DFT results

CaFe2O4 (P1) / r²SCAN / ΔHf: -2.1 eV atom⁻¹ [experiment: CaFe2O4 (Pnma): formation enthalpy = -2.251 eV/atom (298 K)]
SrS2 (I4/mcm) / r²SCAN / ΔHf: -1.6 eV atom⁻¹